Simulation summary

At the r2SCAN+rVV10 level, the reaction O-H* + O-VOCl2* → (O)2VOCl* + HCl (later ligand exchange; following O-H* + VOCl3 → O-VOCl2* + HCl; the grafted V is bonded to one O of the surface) on OH-covered a-SiO₂ with 4.1 OH nm⁻² (surface supercell of 1.45 nm²) (remark: one patch of a glass that a learned potential made) shows a Bader charge of the reacting V atom at the transition state of 2.20 e and a Bader charge of the reacting Cl atom at the transition state of -0.55 e.